| Compound | Case | Theory | Remark | O 1s BE shift (initial state only) vs. mean O BE of the defect-free film [eV] | Initial-state ΔBE(O 1s) vs. the same atom without the defect [eV] |
|---|---|---|---|---|---|
| amorphous InGaZnO_x (In/Ga/Zn molar ratio 1/3/6) | O atom (bonded to 1 In, 1 Ga and 2 Zn; 3.13 Å from the defect) at an O vacancy (charge +2; the missing O was bonded to 1 In, 1 Ga and 1 Zn; nearest metals Ga at 2.3 Å, Zn at 2.4 Å, In at 2.5 Å, Ga at 2.7 Å and Zn at 3.2 Å) | r2SCAN | not checked against measurements; a learned potential made the glass; without the cell's charged background, about 0.2 eV higher per unit of positive charge; with the core hole its sign may differ | 0.02 | 0.02 |
| amorphous Ga-Zn oxide (Ga:Zn = 5:1) | O atom (bonded to 2 Ga and 1 Zn; 3.87 Å from the defect) at interstitial H (charge -1; as a hydroxyl; nearest metals Ga at 2.3 Å, Zn at 2.8 Å, Ga at 3.0 Å, Ga at 3.1 Å and Ga at 3.1 Å) | r2SCAN | not checked against measurements; a learned potential made the glass; metals trap two of the electrons, and in HSE06 such forms are almost never as stable as charge +1; without the cell's charged background, about 0.2 eV higher per unit of positive charge; with the core hole its sign may differ | 0.29 | 0.04 |
| amorphous In-Ga-Zn oxide (In:Ga:Zn = 1:3:2) | O atom (bonded to 1 In, 1 Ga and 1 Zn; 2.88 Å from the defect) at an O vacancy holding two H (charge 0; as two H on metals; the missing O was bonded to 2 In, 1 Ga and 1 Zn; nearest metals In at 1.6 Å, Ga at 1.8 Å, Zn at 2.7 Å, In at 3.3 Å and Ga at 3.8 Å) | r2SCAN | not checked against measurements; a learned potential made the glass; the structure isn't a minimum in HSE06; includes a lasting rearrangement of the glass; with the core hole its sign may differ | 0.14 | 0.12 |
| amorphous In-Ga oxide (In:Ga = 1:5) | O atom (bonded to 3 Ga; 3.88 Å from the defect) at interstitial H (charge -1; as H on metal; nearest metals Ga at 1.6 Å, Ga at 2.0 Å, Ga at 2.4 Å, In at 3.1 Å and Ga at 3.2 Å) | r2SCAN | not checked against measurements; a learned potential made the glass; usually not the lowest form at this charge; without the cell's charged background, about 0.2 eV higher per unit of positive charge; with the core hole its sign may differ | -0.11 | -0.06 |
| InGaZnO4 in a low-density amorphous state at 5.24 g/cm³ | O atom (neighbours Zn at 1.82 Å (which has 3 O), Ga at 1.88 Å (4 O), Zn at 1.90 Å (4 O); 2.99 Å from the defect) at an O vacancy (charge 0; the missing O was bonded to 2 Ga and 1 Zn; nearest metals Ga at 1.6 Å, Ga at 1.7 Å, Zn at 2.6 Å, Ga at 3.3 Å and Zn at 3.5 Å) | r2SCAN | not checked against measurements; a learned potential made the glass; with the core hole its sign may differ | 0.41 | 0.43 |
| amorphous indium-zinc oxide (1:3 In:Zn) | O atom (bonded to 2 In and 2 Zn; 3.79 Å from the defect) at interstitial H (charge +1; as a hydroxyl; nearest metals Zn at 2.2 Å, Zn at 2.3 Å, In at 2.7 Å, In at 2.8 Å and Zn at 2.9 Å) | r2SCAN | not checked against measurements; a learned potential made the glass; without the cell's charged background, about 0.2 eV higher per unit of positive charge; with the core hole its sign may differ | 0.14 | 0.08 |
| amorphous In-Ga-Zn oxide (In:Ga:Zn = 2:1:3) | O atom (bonded to 2 In and 1 Zn; to 2 In and 2 Zn without the defect; 2.37 Å from the defect) at an O vacancy (charge 0; the missing O was bonded to 1 In, 1 Ga and 2 Zn; nearest metals Zn at 1.7 Å, In at 1.7 Å, Ga at 2.0 Å, Zn at 2.4 Å and Zn at 3.5 Å) | r2SCAN | not checked against measurements; a learned potential made the glass; it may ionize in a larger cell; includes a lasting rearrangement of the glass; with the core hole its sign may differ | -0.52 | -0.19 |
| amorphous indium-gallium oxide (1:1 In:Ga) | O atom (bonded to 1 In and 2 Ga; 3.33 Å from the defect) at interstitial H (charge -1; as a hydroxyl; nearest metals Ga at 2.5 Å, In at 2.6 Å, Ga at 2.8 Å, In at 3.2 Å and In at 3.3 Å) | r2SCAN | not checked against measurements; a learned potential made the glass; metals trap two of the electrons, and in HSE06 such forms are almost never as stable as charge +1; without the cell's charged background, about 0.2 eV higher per unit of positive charge; with the core hole its sign may differ | -0.27 | -0.28 |